First-principles data

MgCd6SeTe6 (space group R3m) / PET-OMat-S+D3(BJ) (machine-learned potential) / lowest ω_opt(Γ) (< 0 if imaginary): 15.16 cm^-1 / average κL at 300 K: 2.867 W/m-K / κ_lat ⊥ c at 300 K: 2.992 W/m-K / κL along the c axis at 300 K: 2.617 W/m-K / average κL at 300 K (isotopically pure): 2.912 W/m-K